formula; symmetry; functional; 450 nm reflectance [%]; 550 nm reflectance [%]; 633 nm reflectance [%]; 650 nm reflectance [%]
TiAgZn4; P6/mmm; r²SCAN; 40; 46; 49; 49
Sr₃Ga₃Ge₂; #63; r²SCAN; 48; 47; 48; 47
Nb2VRu9; P4/mmm; r²SCAN; 69; 66; 65; 66
ReOBr4; I4/m; r2SCAN+rVV10; 28; 47; 46; 45
Dy₂Au₂Sn; #136; r²SCAN; 57; 61; 60; 59
AuIn8Sn2; C2/m; r²SCAN; 84; 83; 83; 83
LaRh₂Ir; #166; r²SCAN; 58; 61; 65; 66
Mg₂RuZn; #44; r²SCAN; 43; 42; 47; 48
tantalum monoxide; #221; r²SCAN; 54; 45; 51; 49
LiTbCu₂P₂; #164; r²SCAN; 41; 41; 44; 44
ZrZn₄; #74; r²SCAN; 45; 55; 56; 56
CaLaMg10; Pmmm; r²SCAN; 72; 69; 71; 71